Computed values

HSE06+D3 run on Sb2STe2 in P2/m, -1% uniaxial strain along [010] finished: a-axis length = 7.127 Å, unit cell dimension b = 4.085 Å, c-axis lattice parameter = 10.42 Å, density = 5.926 g/cc, average distance from each atom to its closest neighbor = 2.793 Å, shortest Sb–X distance (X in the first shell) = 2.622 Å
r2SCAN+D3(BJ) run on AgNCO in P-1, triclinic finished: total energy with respect to the Cmcm-ordered phase = 16.20 meV/atom
DFT-PBEsol run on Zr2TiCo3Cu6 in Fmmm, orthorhombic, under biaxial strain of +0.8% in the (001) plane finished: atomic volume = 12.8 A^3/atom
DFT (LDA) run on CuAu-type In0.5Ga0.5P, ε_biax = +2.4% in the (001) plane, all other strains zero finished: directionally averaged hole effective mass (harmonic mean) = 0.111 m_e
DFT-r2SCAN run on Ba2CaSe3 in P-3m1, trigonal finished: bulk elastic modulus = 42 GPa
PET-OMAD-S (machine-learned potential) run on Cd2PCl in R3m, rhombohedral finished: elastic stiffness c44 = 5.74 GPa, νH = 0.347, longitudinal wave velocity of the polycrystalline aggregate = 3.280 km/s, polycrystalline transverse sound velocity = 1.587 km/s, Debye temperature ΘD from the average sound velocity = 176.4 K
SevenNet-0 (machine-learned potential) run on MoRh6Sn in P4/mmm, tetragonal, under biaxial strain of -1% in the (001) plane finished: elastic strain energy = 2.141 meV/atom, mean biaxial stress (tension positive) = -2.338 GPa
optB86b-vdW run on ZrOs2Sn in Fm-3m finished: atomic volume = 17.0 A^3/atom